Computed values

Within r2SCAN+U, monoclinic PaNi2YO6 (space group P2_1/c) is found to have a net spin moment of 0.0 μB/atom.

cubic Cu6Ag4F19 (space group I23) was studied in DFT-r2SCAN, where its 11 component of the elastic stiffness tensor in Voigt notation equals 94.7 GPa, its 12 component of the elastic stiffness tensor in Voigt notation equals 35.9 GPa and its 44 component of the elastic stiffness tensor in Voigt notation equals 9.0 GPa.

rhombohedral Mo4Ti (space group R-3m) was studied in DFT-r2SCAN, where its ρλ figure of merit along the worst transport axis equals 14.2 ×10⁻¹⁶ Ω m².

tetragonal Bi2PdFeTi2 (space group I-42d) was studied in DFT-r2SCAN, where its net spin moment equals 0.0 μB/atom.